DFT results

| formula | system | method | remark | quadrupole coupling C_Q of ¹⁷O [MHz] |
|---|---|---|---|---|
| amorphous In-Ga-Zn-O (In:Ga:Zn = 3:2:1) | O atom (bonded to 2 In and 1 Ga; 3.51 Å from the defect) at an O vacancy (charge +2; the missing O was bonded to 2 In, 1 Ga and 1 Zn; nearest metals In at 2.3 Å, In at 2.3 Å, Ga at 2.3 Å, Zn at 2.4 Å and Ga at 3.6 Å) | HSE06 on r²SCAN geometries | such values missed their lab check; a learned potential made the glass; includes a lasting rearrangement of the glass | 4.85 |
| amorphous In-Zn-O with In:Zn = 5:1 | O atom (bonded to 3 In and 1 Zn; 3.01 Å from the defect) at interstitial H (charge -1; as a hydroxyl; nearest metals In at 2.6 Å, In at 3.0 Å, In at 3.0 Å, In at 3.3 Å and In at 3.3 Å) | HSE06 on r²SCAN geometries | such values missed their lab check; a learned potential made the glass; the structure isn't a minimum in HSE06; it may ionize in a larger cell; metals trap two of the electrons, and in HSE06 such forms are almost never as stable as charge +1; includes a lasting rearrangement of the glass | 1.45 |